PET-OMat-S (machine-learned potential) predicts that La2Cu5PdAl (space group Cm) has an elastic Debye temperature of 201.5 K.
DFT (LDA) predicts that Mo2CoB2 (100) (space group Immm) (7.9 Å thin film) (remark: doubtful: it includes the strain energy of another functional's geometry) has a surface energy of 4.39 J/m².